Computed values

Formula, Symmetry, Theory, Result
monoclinic In₁₂Mg₂Sn₅, "C2/m, no. 12", r2SCAN meta-GGA, number of 5p electrons per tin atom in filled states 2.4; DOS-weighted average of E − EF over occupied Sn 5p states -2.82 eV
monoclinic C₄H₈CuN₂O₆, "P2₁/c, no. 14", r2SCAN+U+rVV10, number of 2p electrons per carbon atom in filled states 2.0; normalized first moment of the occupied C 2p projected density of states about the VBM -6.21 eV; number of 2p electrons per oxygen atom in filled states 4.7; normalized first moment of the occupied O 2p projected density of states about the VBM -3.58 eV
hexagonal CaNb₃Se₆, "P6₃/mcm, no. 193", r2SCAN meta-GGA, number of 4d electrons per niobium atom in filled states 4.2; DOS-weighted average of E − EF over occupied Nb 4d states -2.56 eV; number of 4p electrons per selenium atom in filled states 4.5; DOS-weighted average of E − EF over occupied Se 4p states -3.30 eV
Rb3MnH8, P63mc, r2SCAN meta-GGA, number of 4p electrons per rubidium atom in filled states 6.0; normalized first moment of the occupied Rb 4p projected density of states about the VBM -10.71 eV; number of 3d electrons per manganese atom in filled states 5.7; normalized first moment of the occupied Mn 3d projected density of states about the VBM -2.31 eV; number of 1s electrons per hydrogen atom in filled states 1.3; normalized first moment of the occupied H 1s projected density of states about the VBM -2.44 eV
Ag8GeTe6, P1, r2SCAN+rVV10, number of 4d electrons per silver atom in filled states 9.9; normalized first moment of the occupied Ag 4d projected density of states about the VBM -4.16 eV; number of 4s electrons per germanium atom in filled states 1.4; normalized first moment of the occupied Ge 4s projected density of states about the VBM -9.62 eV; number of 4p electrons per germanium atom in filled states 2.5; number of 5s electrons per tellurium atom in filled states 1.8
YNiGe2, Cmcm, r2SCAN meta-GGA, number of 4p electrons per germanium atom in filled states 2.9; DOS-weighted average of E − EF over occupied Ge 4p states -3.68 eV
orthorhombic BaGe₂Rh₃, "Imma, no. 74", r2SCAN meta-GGA, number of 5p electrons per barium atom in filled states 5.9; DOS-weighted average of E − EF over occupied Ba 5p states -13.13 eV; number of 4d electrons per rhodium atom in filled states 8.5; DOS-weighted average of E − EF over occupied Rh 4d states -2.34 eV; number of 4s electrons per germanium atom in filled states 1.4; DOS-weighted average of E − EF over occupied Ge 4s states -9.29 eV
Y2MnO4(AsO4), I-4m2, r2SCAN+U, number of 4p electrons per arsenic atom in filled states 1.2; normalized first moment of the occupied As 4p projected density of states about the VBM -5.38 eV; number of 2p electrons per oxygen atom in filled states 4.9; normalized first moment of the occupied O 2p projected density of states about the VBM -2.95 eV